Compound & Symmetry & Theory & Net moment [μB/atom] \\
\hline
MnCaLi3P3 & R-3, No. 148 & DFT-PBE & 0.00 \\